PBE0-D3(BJ)//ωB97X-D3(BJ) predicts that the gas-phase dissociation InCl2(iPr-amd) → InCl(iPr-amd) + Cl (iPr-amd: N,N'-diisopropylacetamidinato) (remark: not checked against measurements) has a bond dissociation energy at 0 K of 4.03 eV. r2SCAN-D4//ωB97X-D3(BJ) predicts that the gas-phase dissociation CoEt(CO)4 → CoEt(CO)3 + CO (remark: not checked against measurements) has a bond dissociation energy at 0 K of 1.16 eV. PBE0-D3(BJ)//ωB97X-D3(BJ) predicts that the gas-phase dissociation NbF4(OiPr) → NbF3(OiPr) + F (remark: not checked against measurements) has a bond dissociation energy at 0 K of 5.27 eV. PBE0-D3(BJ)//ωB97X-D3(BJ) predicts that the gas-phase dissociation P(NEt2)2(OH) → P(NEt2)2 + OH (remark: not checked against measurements) has a bond dissociation energy at 0 K of 3.96 eV. ωB97M-V//ωB97X-D3(BJ) gives the gas-phase dissociation La(NH2)(OiPr)2 → La(NH2)(OiPr) + OiPr (remark: not checked against measurements) a bond dissociation energy at 0 K of 4.82 eV. r2SCAN-D4//ωB97X-D3(BJ) predicts that the gas-phase dissociation Hf(allyl)(NMe2)3 → Hf(allyl)(NMe2)2 + NMe2 (remark: not checked against measurements) has a bond dissociation energy at 0 K of 3.28 eV. CCSD(T)//ωB97X-D3(BJ) gives the gas-phase dissociation BCl2(dmp) → BCl(dmp) + Cl (dmp: 3-dimethylaminopropyl) (remark: not checked against measurements) a bond dissociation energy at 0 K of 5.07 eV.